DFT results

Crystal  System  Functional  Remark  Minimum segregation energy over all sites, relative to the most stable bulk Mo site (negative if bound) [eV]
Mn at the Σ9 (114)[1-10] symmetric tilt grain boundary in bcc Mo  1.19 solute atoms per nm²  RPBE  the same calculation in r2SCAN missed its lab check  -0.82